calcium metagermanate (CaGeO3) (#15) by r²SCAN → formation energy per atom -2.52 eV atom⁻¹ [expt.: CaGeO3 (triclinic, P-1): formation enthalpy = -1285.3 kJ/mol (298 K)]
molybdenum(III) iodide (MoI3) (#59), neutral native Mo interstitial, 32-atom cell, Mo-rich by r2SCAN+rVV10 → defect formation enthalpy ΔH_f 2.54 eV
SrSiAs2, (110) film, about 10 Å thick (on the ordered crystal's own axes), with Bi for the outermost As by HLE16 → ionization energy 5.09 eV
SrRhGa3 (I4mm), (100) surface, 13.0 Å film by HSEsol → electron work function 3.57 eV
YScAlIn3Te6 (#5) by r²SCAN → formation energy per atom -0.81 eV atom⁻¹
AuAg4Al (010) (#65), 6.3 Å film by PBEsol (remark: doubtful: the k-mesh, or the interpolation on it, may be too coarse) → electron work function 4.53 eV
VGa3 (#139), substitutional Sn impurity at the Ga site (site 2 of 2), 1 in 27 by PBEsol → electronic DOS in a window of about ±0.4 eV centered on the Fermi energy 0.423 states/eV per atom
MnP-type zirconium monotelluride (110), 10.0 Å film by HSE06 → calculated electronic band gap 0.00 eV
Sr2Pd (001) (#62), 4.8 Å film by PBEsol → electronic DOS in a window of about ±0.4 eV centered on the Fermi energy 0.700 states/eV per atom
D022 tantalum trialuminide (#139), substitutional Sc impurity at the Ta site, 1 in 9 by r2SCAN+SOC → electronic DOS in a window of about ±0.4 eV centered on the Fermi energy 0.205 states/eV per atom
Hf3VN (#63) by HSE06 → formation energy per atom -0.64 eV atom⁻¹
La4Si3 (#220), neutral vacant Si site, 28-atom cell by r²SCAN → electronic DOS in a window of about ±0.4 eV centered on the Fermi energy 0.695 states/eV per atom
ScTiNi4Ga2 (Amm2) by PBEsol → cell volume per atom 13.4 Å³/atom
AuAg (001) (#51), 5.0 Å film by HSE06 (remark: doubtful) → electron work function 5.00 eV
Mg2Ag3In (10-10) (#164), 4.1 Å film by HSE06 (remark: doubtful: it includes the strain energy of another functional's geometry) → surface energy per unit area 0.90 J m-2
Y2NO (R-3m), C substituting for N, 1 in 7 by r²SCAN → cell length a 3.434 angstrom, unit-cell edge length c 16.85 angstrom, average nearest-neighbor distance at the 6-coordinate dopant site 2.404 angstrom, change in average atomic volume 0.998 %